Calculated properties

Within EAM (force field), the (001) surface of TaPd3 in Pmmn (14.5 Å film) is found to have a surface energy of 1.3 J m-2. Within HSE06, the (11-20) surface of CsCaSbBr6 in P312 (3.7 Å film) is found to have a surface energy of 0.2 J m-2. Within r²SCAN, the (001) Cs1 Ga1 Se2 surface in C2/c (11.3 Å slab) is found to have a surface energy of 0.4 J m-2. Within PBEsol, the (100) Mn2 N1 P1 Y1 surface in Cmcm (3.6 Å slab) is found to have a surface energy of 2.3 J m-2. the (11-20) Al2 Co2 Cu3 surface in R3m (5.2 Å slab) was studied in SevenNet-l3i5 (machine-learned potential), where its surface energy equals 1.5 J m-2. the (11-20) As1 Sc1 Te1 Y1 surface in R3m (4.0 Å slab) was studied in optPBE-vdW (remark: doubtful: it includes the strain energy of another functional's geometry), where its surface energy equals 1.0 J m-2. the (100) Pd7 Ti1 surface in I4/mmm (7.7 Å slab) was studied in HSE06 (remark: doubtful: it includes the strain energy of another functional's geometry), where its surface energy equals 1.6 J m-2. the (100) As1 Ba1 Pt3 surface in Cmcm (12.7 Å slab) was studied in MACE-MPA-0 (machine-learned potential), where its surface energy equals 0.8 J m-2. the (110) ordered NbW0.8Mo0.2 surface in P4/mmm (9.1 Å slab) was studied in HSE06 (remark: doubtful: it includes the strain energy of another functional's geometry), where its surface energy equals 3.0 J m-2. the (001) C1 N2 Ti6 surface in P42/mnm (18.2 Å slab) was studied in mBEEF (remark: doubtful: it includes the strain energy of another functional's geometry), where its surface energy equals 2.7 J m-2. the (100) Mg2 Mn1 Se3 surface in Imm2 (8.4 Å slab) was studied in PBEsol (remark: not the ground state), where its surface energy equals 0.5 J m-2. the (100) C1 Hf2 N2 Zr1 surface in Immm (9.7 Å slab) was studied in PBEsol, where its surface energy equals 3.3 J m-2. the (11-20) rock-salt SnTe surface in Fm-3m (17.8 Å slab) was studied in r²SCAN (remark: doubtful: it includes the strain energy of another functional's geometry), where its surface energy equals 0.2 J m-2. The (11-20) surface of NaAcTe2 in R-3m (4.7 Å film) was studied in PET-MAD-S 1.6 (machine-learned potential), where its surface energy equals 0.5 J m-2. Within PBEsol, the (100) As1 Hf1 P1 surface in P4/nmm (10.7 Å slab) is found to have a surface energy of 1.6 J m-2. the (11-20) Bi1 P1 Sc2 surface in R-3m (7.6 Å slab) was studied in BEEF-vdW (remark: doubtful: it includes the strain energy of another functional's geometry), where its surface energy equals 1.1 J m-2. the (101) Au4 La1 Y1 surface in P4/mmm (10.4 Å slab) was studied in r²SCAN, where its surface energy equals 1.1 J m-2. Within PET-OMat-S (machine-learned potential), the (110) surface of Ta5Mo in P4/mmm (4.6 Å film) is found to have a surface energy of 2.3 J m-2. Within PET-OMat-S (machine-learned potential), the (001) Ti8 Zn1 surface in I4/mmm (5.9 Å slab) is found to have a surface energy of 1.6 J m-2. the (110) Al1 Ga4 La1 surface in Cmcm (4.3 Å slab) was studied in r²SCAN, where its surface energy equals 0.8 J m-2. Within r²SCAN, the (001) Br2 I4 Rb2 Tc1 surface in C2/m (6.3 Å slab) (remark: doubtful: a label or description may not fit the structure that was computed) is found to have a surface energy of 0.1 J m-2. Within PET-OMat-S (machine-learned potential), the (100) Cu1 F3 Na1 surface in Pnma (8.3 Å slab) is found to have a surface energy of 0.3 J m-2. The (110) surface of CoPt2Cu in P4/mmm (7.6 Å film) was studied in EAM (force field), where its surface energy equals 2.5 J m-2. Within r²SCAN, the (110) Ag1 Cu1 In8 Ni2 surface in P422 (4.6 Å slab) is found to have a surface energy of 0.7 J m-2. the (010) ordered Hf0.5Zr1.5N surface in Amm2 (15.2 Å slab) was studied in r²SCAN, where its surface energy equals 2.2 J m-2. Within PBEsol, the (100) Cl6 K2 Li1 Sc1 surface in I4/m (13.8 Å slab) is found to have a surface energy of 0.3 J m-2. Within MACE-MPA-0 (machine-learned potential), the (100) surface of Th2NBiO in I-4m2 (6.1 Å film) is found to have a surface energy of 1.0 J m-2. Within PBEsol, the (100) Ge1 In4 S3 surface in I4/mmm (11.2 Å slab) is found to have a surface energy of 0.3 J m-2. the (001) Mn2 Ni1 Pt6 surface in Fmmm (5.8 Å slab) was studied in LDA (remark: not the ground state; doubtful: it includes the strain energy of another functional's geometry), where its surface energy equals 2.6 J m-2. The (010) surface of Ca2Fe2Ge2N in C2/m (5.9 Å film) was studied in r2SCAN+rVV10 (remark: doubtful: it includes the strain energy of another functional's geometry), where its surface energy equals 1.4 J m-2. the (010) Cu1 Mg2 surface in Fddd (6.7 Å slab) was studied in EAM (force field), where its surface energy equals 0.7 J m-2. the (101) Sc3 Y4 surface in I4/mmm (10.2 Å slab) was studied in HSE06 (remark: doubtful: it includes the strain energy of another functional's geometry), where its surface energy equals 1.1 J m-2.